First-principles data

According to HISS, the K<sub>3</sub>NbO<sub>2</sub>S<sub>2</sub> (1 1 0) surface (space group Fmm2) (6.9 Å thick) has an EA of 1.86 eV.
At the r2SCAN level, an atomically thin sheet of W<sub>2</sub>SnS<sub>5</sub>Te (space group Cm) (2L) (remark: doubtful) shows an EA of 5.49 eV.
At the rVV10 level, an atomically thin sheet of Ca<sub>2</sub>CdI<sub>6</sub> (space group C2/m) (2L) shows an EA of 4.22 eV.
According to HSEsol, the Pb<sub>2</sub>CdSTe<sub>2</sub> (11-20) surface (space group P-3m1) (10.8 Å thick) has an EA of 3.68 eV.
At the r²SCAN+SOC level, the In<sub>2</sub>GaPSb<sub>2</sub> (1 0 0) surface (space group I-4m2) (8.7 Å thick) shows an EA of 3.94 eV.
According to r²SCAN+SOC, the CdZn<sub>3</sub>S<sub>2</sub>Te<sub>2</sub> (11-20) surface (space group P3m1) (8.3 Å thick) has an EA of 3.61 eV.
At the PBEsol level, the In<sub>3</sub>Al<sub>2</sub>P<sub>4</sub>As (1 0 0) surface (space group C2) (13.6 Å thick) shows an EA of 4.01 eV.
At the r²SCAN+D3(BJ) level, the Ga<sub>3</sub>AlBAs<sub>5</sub> (0 1 0) surface (space group Cm) (7.7 Å thick) shows an EA of 4.18 eV.
According to HISS, an atomically thin sheet of Sn<sub>3</sub>Se<sub>3</sub>S (space group P2<sub>1</sub>/m) (number of layers: 1) has an EA of 4.43 eV.
According to HSEsol+SOC, the (010) surface of Pb5STe4 (space group C2/m) (6.7 Å film) has an EA of 4.49 eV.
According to HSE06, the NaLi<sub>2</sub>CrO<sub>4</sub> (1 0 0) surface (space group I-42m) (7.5 Å thick) (remark: doubtful) has an EA of 5.10 eV.
According to TASK, the Mg<sub>2</sub>Cd<sub>2</sub>S<sub>3</sub>Se (0 1 0) surface (space group Cm) (6.2 Å thick) has an EA of 2.26 eV.
At the r2SCAN level, the (1 1 1) facet of magnesium silicide (Mg<sub>2</sub>Si) (space group Fm-3m) (11.0 Å thick) shows an EA of 2.59 eV.
At the rVV10 level, an atomically thin sheet of neptunyl(VI) fluoride (NpO<sub>2</sub>F<sub>2</sub>) (space group R-3m) (2L) shows an EA of 7.13 eV.
According to HSEsol, a (311) film of Li2O (about 14 Å thick, with Na for the outermost Li) has an EA of 1.03 eV.
According to PBEsol, the YMoN<sub>3</sub> (1 1 0) surface (space group P2<sub>1</sub>/m) (8.9 Å thick) has an EA of 4.08 eV.
According to HSE06, the BeZn<sub>3</sub>SeTe<sub>3</sub> (0 1 0) surface (space group Cm) (6.2 Å thick) has an EA of 3.27 eV.
According to PBEsol, a sheet of Hf2PtS3Se3 has an EA of 4.75 eV.
According to r²SCAN+D3(BJ), the (11-20) surface of InAl3P3Sb (space group R3m) (8.1 Å film) has an EA of 4.09 eV.
According to rVV10, a sheet of Ge2PtSe2Te2 (space group C2/m) (1 layer) has an EA of 5.02 eV.
According to r²SCAN+rVV10, a sheet of PdGeS3 (space group Cmc21) (3 layers) (remark: doubtful: the cell may not be fully relaxed) has an EA of 4.83 eV.
According to LDA+U+SOC, a sheet of UO2F2 has an EA of 5.69 eV.
According to HSE06+D3, an atomically thin sheet of ZrSn<sub>3</sub>Se<sub>8</sub> (space group P2/m) (number of layers: 1) has an EA of 5.65 eV.
According to r²SCAN+rVV10, a sheet of Pt2SSe2Te (space group P21) (4 layers) (remark: doubtful) has an EA of 5.41 eV.